DFT results

When interstitial H in amorphous InGaZnO4 of low density (5.24 g/cm³) (Fermi level at the conduction band minimum, against ½H2) is calculated with HISS (remark: a learned potential made the glass; the activation energy is too high, to judge by measurements), the standard deviation over samples of the lowest formation energy plus long-range migration barrier (charge +1) is 0.15 eV.